| Formula | Case | Method | Remark | Rh 3d5/2 core-level binding energy relative to EF (calibrated against one experimental peak) [eV] | Rh 3d5/2 chemical shift referenced to the substrate's own Rh 3d5/2 line [eV] |
|---|---|---|---|---|---|
| bare Rh(111) | surface Rh atom (bonded to 9 Rh, and to 2 C of the adsorbate; level with the adsorbate-free surface's top heavy atom; one of 3 alike) beside the adsorbed product of the step C5H5* → C5H4* + H* (earlier: Cp is adsorbed alone), coverage 1.01 per nm² | RPBE ΔSCF on r2SCAN+rVV10 geometries | its lab check passed, but had no case like this; the product may have lower forms | 307.19 | -0.03 |